Task: estimate the transition-state theory on ωB97M-V//r²SCAN+rVV10 result for tetrakis(dimethylamido)hafnium adsorbed on a full inhibitor layer of (dimethylamino)trimethylsilane (bound by SiMe3(NMe2) + H* → SiC3H9* + C2H7N; 3.1 per nm²) on hydroxyl-covered (-111) face of monoclinic-phase HfO₂ with 2.3 singly coordinated and 2.3 bridging OH species per nm² (lateral cell area 1.31 nm², under 10 Pa of gas) (remark: not checked against measurements; with estimated vibrations).
Answer: log10(equilibrium coverage) of the molecularly adsorbed species at 250 °C, as a fraction of sites and with reactions neglected -8.8

Q: What does rev-vdW-DF2//r²SCAN+rVV10 give for the reaction Mo(PhEt)(PhEt·H)* + H2 → MoH(PhEt)* + PhEt·H2 on methylated amorphous SiO2 (a model of SiOCH), with 2.8 Si-CH3 and 1.4 OH per nm², carrying the product of O-H* + Mo(PhEt)2 → O-Mo(PhEt)(PhEt·H)* (1.45 nm² periodic slab model) (remark: not checked against measurements; a lower path may exist; one patch of a glass that a learned potential made; the precursor's own reaction is doubtful; the slab may have a lower form)?
A: The E_a from the adsorbed state is 0.92 eV and the E_TS relative to the separated reactants is 0.84 eV.

Task: estimate the r²SCAN+rVV10 result for the reaction Ru(tmm)(CO)3 → C7H5O3Ru* + H* (by C-H scission; Ru(tmm)(CO)3 = tricarbonyl(trimethylenemethane)ruthenium) at a full inhibitor layer of FC6H4NH2 (bound by FC6H4NH2 → C6H5NF* + ½ H2; 2.5 per nm²), less one molecule per cell, on clean Ru(0001) (1.57 nm² periodic slab model) (remark: not checked against measurements).
Answer: adsorbed-product state energy with respect to the isolated reactants -2.06 eV

Q: What does optB88-vdW//r²SCAN+rVV10 give for the reaction Ru(EtCp)2 → C14H17Ru* + H* (by C-H scission, on the surface's metal atoms; Ru(EtCp)2 = bis(ethylcyclopentadienyl)ruthenium) on (2×1)-O/W(110) with 1/2 ML of O at 3-fold sites (1.13 nm² periodic slab model) (remark: not checked against measurements)?
A: The adsorbed-product state energy with respect to the isolated reactants is -1.26 eV.

Q: What does RPBE//r²SCAN+rVV10 give for the reaction O-H* + Ru(PhEt)(Et-chd) → O-Ru(PhEt)(Et-chd·H)* (Ru(PhEt)(Et-chd) = (1-ethyl-1,4-cyclohexadiene)(ethylbenzene)ruthenium) on TiN(111) + 1 ML O (next-layer N sites) + 1/3 ML H (on O) (0.93 nm² periodic slab model) (remark: r2SCAN+rVV10 missed its lab check on barriers; a higher saddle may lie on the way; crowded by its periodic images)?
A: The E_a from the adsorbed state is 1.79 eV.

Task: estimate the HSE06-D3(BJ)//r²SCAN+rVV10 result for the reaction [C6H5O]* + Hf(NMe2)4 → NMe2* + [C6H5O]Hf(NMe2)3 (Hf(NMe2)4 = tetrakis(dimethylamido)hafnium) at a full inhibitor layer of phenol (bound by phenol → C6H5O* + H*; 1.7 per nm²) on a-Si₃N₄ with 4.3 NH₂/nm² and 4.3 NH/nm² (1.16 nm² periodic slab model) (remark: not checked against measurements; from a constrained structure, not a true saddle; its edge-sharing tetrahedra may be unusually reactive; one patch of a glass that a learned potential made; the slab has a lower form).
Answer: E_TS relative to the separated reactants 0.81 eV and E_a from the adsorbed state 2.05 eV

Q: What does transition-state theory on rev-vdW-DF2//r²SCAN+rVV10 give for tetrakis(dimethylamido)hafnium adsorbed on a full inhibitor layer of aniline (bound by aniline → aniline*; 1.3 per nm²), less one molecule per cell, on clean Ir(111) (lateral cell area 1.59 nm², under 10 Pa of gas) (remark: not checked against measurements; with estimated vibrations)?
A: The log10(equilibrium coverage) of the molecularly adsorbed species at 250 °C, as a fraction of sites and with reactions neglected is 0.0.

Task: estimate the transition-state theory on optB88-vdW//r²SCAN+rVV10 result for the reaction Hf(NMe2)4 → Hf(NMe2)3* + NMe2* (Hf(NMe2)4 = tetrakis(dimethylamido)hafnium) at a full inhibitor layer of (dimethylamino)trimethylsilane (bound by SiMe3(NMe2) + H* → SiC3H9* + C2H7N; 2.8 per nm²) on wurtzite-phase ZnO(0001) hydroxylated to a coverage of 5.6 bridge-bonded OH per nm² (lateral cell area 1.44 nm², under 10 Pa of gas) (remark: not checked against measurements; an unconfirmed saddle; the polar slab has an unscreened field; with estimated vibrations).
Answer: Arrhenius activation energy for reaction from the adsorbed state (250 °C) 2.53 eV, base-10 logarithm of the unimolecular rate constant from the adsorbed state in s⁻¹ at 250 °C -16.7 and log10 of the one-way (forward) rate per site in s⁻¹ at 250 °C, with no reverse reaction -25.5